DFT results

* V6GeSb (space group Pm-3): DFT (r2SCAN) imaginary part of the interband dielectric function at 3 eV 20, imaginary part of the interband dielectric function at 5 eV 8.1
* Ca5In2Si2 (space group Cmce): DFT (r2SCAN) imaginary part of the interband dielectric function at 0.5 eV 37, imaginary part of the interband dielectric function at 0.75 eV 41, imaginary part of the interband dielectric function at 1 eV 22, imaginary part of the interband dielectric function at 1.25 eV 13, imaginary part of the interband dielectric function at 1.5 eV 13, imaginary part of the interband dielectric function at 2 eV 12
* BaLaAu3 (space group Cmcm): DFT (r2SCAN) imaginary part of the interband dielectric function at 0.5 eV 49, imaginary part of the interband dielectric function at 0.75 eV 34, imaginary part of the interband dielectric function at 1 eV 31, imaginary part of the interband dielectric function at 1.25 eV 25, imaginary part of the interband dielectric function at 1.5 eV 19, imaginary part of the interband dielectric function at 2 eV 11
* L12 trititanium aluminide (space group Pm-3m): DFT (r2SCAN) imaginary part of the interband dielectric function at 0.5 eV 81, imaginary part of the interband dielectric function at 0.75 eV 65, imaginary part of the interband dielectric function at 1 eV 48, imaginary part of the interband dielectric function at 1.25 eV 33, imaginary part of the interband dielectric function at 1.5 eV 27, imaginary part of the interband dielectric function at 2 eV 24
* Ti2NbP (space group Cmcm): DFT (r2SCAN) imaginary part of the interband dielectric function at 3 eV 17, imaginary part of the interband dielectric function at 5 eV 8.9
* LaPdAl3 (space group I-4m2): DFT (r2SCAN) imaginary part of the interband dielectric function at 3 eV 10, imaginary part of the interband dielectric function at 5 eV 9.0
* BaCaMg2Ag4 (space group R-3m): DFT (r2SCAN) imaginary part of the interband dielectric function at 0.5 eV 66, imaginary part of the interband dielectric function at 0.75 eV 36, imaginary part of the interband dielectric function at 1 eV 28, imaginary part of the interband dielectric function at 1.25 eV 18, imaginary part of the interband dielectric function at 1.5 eV 11, imaginary part of the interband dielectric function at 2 eV 6.0
* Y2PtAu (space group Amm2): DFT (r2SCAN) imaginary part of the interband dielectric function at 0.5 eV 54, imaginary part of the interband dielectric function at 0.75 eV 58, imaginary part of the interband dielectric function at 1 eV 37, imaginary part of the interband dielectric function at 1.25 eV 28, imaginary part of the interband dielectric function at 1.5 eV 15, imaginary part of the interband dielectric function at 2 eV 9.8
* CoSn4 (space group Fdd2): DFT (r2SCAN) imaginary part of the interband dielectric function at 3 eV 19, imaginary part of the interband dielectric function at 5 eV 5.2
* TiCo4Ga (space group F-43m): DFT (r2SCAN) imaginary part of the interband dielectric function at 0.5 eV 78, imaginary part of the interband dielectric function at 0.75 eV 54, imaginary part of the interband dielectric function at 1 eV 43, imaginary part of the interband dielectric function at 1.25 eV 52, imaginary part of the interband dielectric function at 1.5 eV 37, imaginary part of the interband dielectric function at 2 eV 27
* NbVW2 (space group Immm): DFT (r2SCAN) imaginary part of the interband dielectric function at 3 eV 20, imaginary part of the interband dielectric function at 5 eV 21
* Ti6C4As (space group Cmcm): DFT (r2SCAN) imaginary part of the interband dielectric function at 3 eV 16, imaginary part of the interband dielectric function at 5 eV 10
* Y2Ni4IrGe3 (space group P-4m2): DFT (r2SCAN) imaginary part of the interband dielectric function at 3 eV 9.8, imaginary part of the interband dielectric function at 5 eV 7.8
* Nb2V3Ni (space group P63/mmc): DFT (r2SCAN) imaginary part of the interband dielectric function at 3 eV 19, imaginary part of the interband dielectric function at 5 eV 12
* Ba8Au2In3 (space group Cmmm): DFT (r2SCAN) imaginary part of the interband dielectric function at 3 eV 5.4, imaginary part of the interband dielectric function at 5 eV 4.2
* La6SbAs3P2 (space group C2/m): r²SCAN+rVV10 imaginary part of the interband dielectric function at 0.5 eV 8.7, imaginary part of the interband dielectric function at 0.75 eV 11, imaginary part of the interband dielectric function at 1 eV 9.9, imaginary part of the interband dielectric function at 1.25 eV 9.1, imaginary part of the interband dielectric function at 1.5 eV 8.7, imaginary part of the interband dielectric function at 2 eV 8.1